Calculated properties

compound; symmetry; functional; result
Al5Zn12La2; R-3m; r²SCAN; "mean Bader basin volume (La) 22.4 Å³; mean Bader basin volume (Zn) 17.2 Å³; mean Bader basin volume (Al) 13.7 Å³"
Ga2TlF9; P321; r²SCAN; "mean Bader basin volume (Tl) 15.4 Å³; mean Bader basin volume (Ga) 6.4 Å³; mean Bader basin volume (F) 13.8 Å³"
Sr3Cu4Al2; C2/m; r²SCAN; "mean Bader basin volume (Sr) 21.5 Å³; mean Bader basin volume (Cu) 24.8 Å³; mean Bader basin volume (Al) 20.8 Å³"
AgPd3Sr2; P63/mmc; r²SCAN; "mean Bader basin volume (Sr) 18.4 Å³; mean Bader basin volume (Pd) 22.8 Å³; mean Bader basin volume (Ag) 21.4 Å³"
AlCuLaSi2; I-4m2; r²SCAN; "mean Bader basin volume (La) 21.4 Å³; mean Bader basin volume (Cu) 15.1 Å³; mean Bader basin volume (Al) 7.8 Å³; mean Bader basin volume (Si) 23.2 Å³"
UBaBr6; Cc; r2SCAN+rVV10; "mean Bader basin volume (Ba) 28.5 Å³; mean Bader basin volume (U) 20.1 Å³; mean Bader basin volume (Br) 40.0 Å³"
IrRh5Hf6; Immm; r²SCAN; "mean Bader basin volume (Hf) 13.1 Å³; mean Bader basin volume (Rh) 20.9 Å³; mean Bader basin volume (Ir) 24.1 Å³"
FeCoAc2O6; P4/mmm; r2SCAN+U; "mean Bader basin volume (Co) 7.1 Å³; mean Bader basin volume (Fe) 7.0 Å³; mean Bader basin volume (Ac) 19.5 Å³; mean Bader basin volume (O) 11.3 Å³"
ScLa3O; Pm-3m; r2SCAN+rVV10; "mean Bader basin volume (La) 30.9 Å³; mean Bader basin volume (Sc) 27.7 Å³; mean Bader basin volume (O) 12.5 Å³"
Al2Mn; Cmmm; r²SCAN; "mean Bader basin volume (Mn) 16.4 Å³; mean Bader basin volume (Al) 13.3 Å³"
Al4ZnPt3Sr2; P-4m2; r²SCAN; "mean Bader basin volume (Sr) 17.9 Å³; mean Bader basin volume (Pt) 35.1 Å³; mean Bader basin volume (Zn) 20.8 Å³; mean Bader basin volume (Al) 9.3 Å³"
Ta3Mg5N8; R-3m; r²SCAN; "mean Bader basin volume (Mg) 4.6 Å³; mean Bader basin volume (Ta) 9.8 Å³; mean Bader basin volume (N) 14.1 Å³"